{"formula": "Ti", "sg": "P63/mmc", "case": "Ar trapped at a vacancy, Ar next to 12 Ti", "xc": "r²SCAN+rVV10 on rescaled r²SCAN geometries", "remark": "not checked against measurements", "Eb of interstitial Ar to the vacancy (no ZPE, Eb > 0 for attraction) [eV]": 2.59, "energy released when the vacancy captures an interstitial Ar atom (positive if exothermic, with r²SCAN zero-point correction) [eV]": 2.62}
{"formula": "RuSi (ruthenium monosilicide)", "sg": "Pm-3m", "case": "Ar bound to the Ru vacancy, argon with 8 Si and 6 Ru in its coordination shell", "xc": "r²SCAN+rVV10 on rescaled r²SCAN geometries", "remark": "not checked against measurements; the small cell strains the interstitial, raising its energy", "Eb of interstitial Ar to the vacancy (no ZPE, Eb > 0 for attraction) [eV]": 4.82, "energy released when the vacancy captures an interstitial Ar atom (positive if exothermic, with r²SCAN zero-point correction) [eV]": 4.83}
{"formula": "TiC", "sg": "Fm-3m", "case": "Ar trapped at a vacancy of Ti, Ar next to 5 Ti and 9 C, host C displaced off the lattice sites", "xc": "PBEsol on rescaled r²SCAN geometries", "remark": "not checked against measurements; the lowest interstitial has a host atom off its site, which may take a high barrier to reach; the lone vacancy reconstructs, with host C displaced off the lattice sites", "Eb of interstitial Ar to the vacancy (no ZPE, Eb > 0 for attraction) [eV]": 3.92, "energy released when the vacancy captures an interstitial Ar atom (positive if exothermic, with r²SCAN zero-point correction) [eV]": 3.92}
{"formula": "TaN (tantalum(III) nitride)", "sg": "P-6m2", "case": "Ar bound to the Ta vacancy, argon with 6 N and 8 Ta in its coordination shell", "xc": "r²SCAN+rVV10 on rescaled r²SCAN geometries", "remark": "not checked against measurements; the small cell strains the interstitial, raising its energy; a lower, broken-up form of the interstitial isn't counted", "Eb of interstitial Ar to the vacancy (no ZPE, Eb > 0 for attraction) [eV]": 10.37, "energy released when the vacancy captures an interstitial Ar atom (positive if exothermic, with r²SCAN zero-point correction) [eV]": 10.39}
{"formula": "Ta2N (tantalum heminitride)", "sg": "P-31m", "case": "Ar bound to the Ta vacancy, argon with 4 N and 5 Ta in its coordination shell", "xc": "DFT-r2SCAN", "remark": "not checked against measurements; the lowest interstitial has a host atom off its site, which may take a high barrier to reach; in the undisturbed crystal it would dissolve less, bind to vacancies more strongly and perhaps move faster", "Eb of interstitial Ar to the vacancy (no ZPE, Eb > 0 for attraction) [eV]": 6.38, "ZPE-corrected binding energy of interstitial argon to the vacancy (positive for attraction) [eV]": 6.38}
{"formula": "WC (tungsten monocarbide)", "sg": "P-6m2", "case": "Ar bound to the C vacancy, argon with 6 W and 8 C in its coordination shell", "xc": "DFT-r2SCAN", "remark": "not checked against measurements; the small cell strains the interstitial, raising its energy", "Eb of interstitial Ar to the vacancy (no ZPE, Eb > 0 for attraction) [eV]": 7.90, "ZPE-corrected binding energy of interstitial argon to the vacancy (positive for attraction) [eV]": 7.89}
{"formula": "Ti2N (dititanium nitride)", "sg": "P42/mnm", "case": "Ar bound to the N vacancy, nearest neighbors of Ar: 6 Ti", "xc": "RPBE on rescaled r²SCAN geometries", "remark": "not checked against measurements", "Eb of interstitial Ar to the vacancy (no ZPE, Eb > 0 for attraction) [eV]": 1.02, "energy released when the vacancy captures an interstitial Ar atom (positive if exothermic, with r²SCAN zero-point correction) [eV]": 1.02}